At the r²SCAN level, an extra Zn atom in ordinary-density amorphous SiO₂ built by bond switching (charge q = 0, average of all cells) (remark: the glass is a bond-switching model) shows a q_Bader(Zn) at the starting point of migration of 0.08 e, a total magnetic moment in the initial state of migration of 0 μB, a Zn nearest-neighbor distance before migration of 3.22 angstrom and a network deformation energy of the glass in the initial configuration of the diffusion hop of 0.01 eV.

At the PBEsol (partly with r2SCAN force constants) + T-matrix and Boltzmann transport level, a vanadium dopant on a Hf site in m-hafnium oxide (charge state +1, free-carrier scattering neglected, defect concentration 1 × 10²⁰ cm⁻³) (remark: the same calculation in r2SCAN missed its lab check on dopants that give free carriers; the host's anharmonic force constants fit less well than usual) shows an average phonon-defect scattering rate at 1.5 THz due to the mass difference only of 0.56 ns⁻¹, an average phonon-defect scattering rate at 2 THz due to the mass difference only of 1.8 ns⁻¹, an average phonon-defect scattering rate at 3 THz due to the mass difference only of 10 ns⁻¹, an average phonon-defect scattering rate at 4 THz due to the mass difference only of 35 ns⁻¹, an average phonon-defect scattering rate at 6 THz due to the mass difference only of 49 ns⁻¹ and an average phonon-defect scattering rate at 8 THz due to the mass difference only of 32 ns⁻¹.

According to transition-state theory on r2SCAN+rVV10, the reaction P (adatom) + As (top layer) → P (top layer) + As (adatom) (an adatom's exchange into the top layer) on clean (110) surface of InAs (1.57 nm² supercell) (remark: not checked against measurements; a lower path may exist) has a log k (base 10, s⁻¹), 400 °C of 8.5, a log k (base 10, s⁻¹), 550 °C of 9.2 and a log k (base 10, s⁻¹), 700 °C of 9.7.

According to ωB97X-D3(BJ), the post-reaction complex of the ligand exchange HfI₄ + Al(CH₃)₃ → Hf(CH₃)I₃ + Al(CH₃)₂I in the gas phase (singlet spin state) has a S_rel (298 K, 1 bar, separated reactants as zero) of -158.2 J/(mol K), a length of the additional I-Al bond between the two reactants of 2.64 angstrom, a Mayer bond order of the additional I–Al bond between the two reactants of 0.60 and a Hirshfeld fragment charge (first reactant) of 0.11 e.

According to r2SCAN+rVV10, HfO₂ (polar orthorhombic Pca2₁) doped with Y on 12.5% of the cation sublattice and charge-balanced by vacancies on 3.12% of O sites (relaxed lattice parameters and positions (zero stress), one Hf₂₈Y₄O₆₂ SQS, no configurational averaging) has a theoretical density of 9.723 g/cm³ and an effective polar phonon frequency of 291 1/cm.

According to HSE06 on r2SCAN geometries, the double Shockley stacking fault (6,2) on (0001) in silicon carbide (space group P6₃mc, no. 186) (4H, Zhdanov sequence towards the Si face, in-plane biaxial tension, strain 2%) (remark: not checked against measurements) has a fault energy per unit area of -10.0 mJ/m².

According to r2SCAN+rVV10, a freestanding (111)-oriented Hf₀.₅Zr₀.₅O₂ thin film 8 cation layers thick, cut from the ferroelectric orthorhombic Pca2_1 phase (polar along c, Hf and Zr ordered in alternate layers, positive face carrying 1 extra OH⁻ and negative face 1 extra H⁺ per 45 Å²) (remark: not checked against measurements) has a cation layer 1–2 spacing change vs. bulk (layer 1 at the positive polar face) of 0.4 %, a cation layer 2–3 spacing change vs. bulk (layer 1 at the positive polar face) of -0.3 %, a cation layer 3–4 spacing change vs. bulk (layer 1 at the positive polar face) of -0.1 %, a cation layer 4–5 spacing change vs. bulk (layer 1 at the positive polar face) of -0.1 %, a cation layer 5–6 spacing change vs. bulk (layer 1 at the positive polar face) of -0.1 % and a cation layer 6–7 spacing change vs. bulk (layer 1 at the positive polar face) of 0.1 %.

At the RPBE on rescaled r2SCAN geometries (VASP) level, Pd on Ru's site at the intrinsic stacking fault on (111) in Ru (space group Fm-3m) (remark: not checked against measurements) shows a ΔE_seg (site adjacent to the fault plane, nearest position, negative = segregation favored) of 0.412 eV and a segregation energy at the lowest-energy site near the fault (negative = bound) of -0.047 eV.

According to a collision-limit estimate on ωB97M(2)//PBE0-D3(BJ), the gas-phase reaction GeCl2(NH2)2 → GeCl(NH2)2 + Cl (remark: not checked against measurements) has a log10 of the upper limit to the high-pressure-limit rate constant (s⁻¹) at 200 °C of -27.2, a log10 of the upper limit to the high-pressure-limit rate constant (s⁻¹) at 300 °C of -19.4 and a log10 of the upper limit to the high-pressure-limit rate constant (s⁻¹) at 400 °C of -14.0.

According to HSE06 on r2SCAN geometries, an O atom (bonded to 2 In and 1 Ga; 3.54 Å from the defect) at an O vacancy (charge +2; the missing O was bonded to 3 In; nearest metals In at 2.3 Å, In at 2.5 Å, In at 2.6 Å, In at 2.6 Å and Ga at 3.5 Å) in a-InGaO (In:Ga = 3:1) (remark: such values missed their lab check; a learned potential made the glass) has a NQCC C_Q for ¹⁷O of -2.92 MHz.

According to r2SCAN ΔSCF on r2SCAN+rVV10 geometries, an N atom (in C2H6N; bonded to 2 C, and to Si of the surface) of reacted Sn(NMe2)4 (split into C6H18N3Sn (on Si) and C2H6N (on Si)) on clean (100) surface of silicon with p(2×2) ordering of buckled dimers (θ = 0.85 nm⁻²) (remark: not checked against measurements; other products may be lower) has a ΔE_B(N 1s) vs. gas-phase Sn[N(CH3)2]4 (N bonded to 2 C and Sn) of 0.12 eV, a N 1s core-electron binding-energy shift excluding final-state relaxation, relative to N coordinated by 2 C and Sn in gas-phase Sn(NMe₂)₄ of 1.54 eV and a final-state (screening) part of the N 1s shift (relative to N bonded to 2 C and Sn in gaseous Sn(NMe2)4) of -1.42 eV.

According to r2SCAN + T-matrix and Boltzmann transport, a Si(In) center in indium arsenide (+1 charge state, excluding phonon scattering by free carriers) (remark: this method missed its lab check on dopants that give free carriers; the defect's scattering is probably a little low; the host's gap nearly or wholly closes in this functional) has a κ_lat(300 K) at a defect concentration of 1×10¹⁷ cm⁻³ of 24.2 W/(m·K), a k_L (300 K, defect conc. 1e18 cm⁻³) of 24.0 W/(m·K), a phonon contribution to the thermal conductivity at room temperature with 1 × 10¹⁹ defects per cm³ of 22.9 W/(m·K), a κ_L at room temperature with 1 × 10²⁰ defects/cm³ of 17.1 W/(m·K) and a phonon thermal conductivity at room temperature and a defect density of 1 × 10²¹ cm⁻³ of 8.14 W/(m·K).